Simulation summary

DD-PBE0 on HSE06 geometries run on wurtzite GaN, Sn_Ga–Fe_Ga complex, q = 0, S = 2, approx. Cs point group finished: net unpaired spin on all iron atoms combined = 3.60 electrons, net unpaired spin on all gallium atoms combined = 0.08 electrons, net unpaired spin on all nitrogen atoms combined = 0.33 electrons, net unpaired spin on all tin atoms combined = 0.00 electrons
DD-PBE0 on HSE06 geometries run on hafnon (HfSiO₄), Fe_Hf center, +1 charge state, S = 7/2, symmetry close to C1 finished: net unpaired spin on all iron atoms combined = 4.36 electrons, net unpaired spin on all hafnium atoms combined = -0.01 electrons, net unpaired spin on all oxygen atoms combined = 2.65 electrons, net unpaired spin on all silicon atoms combined = 0.01 electrons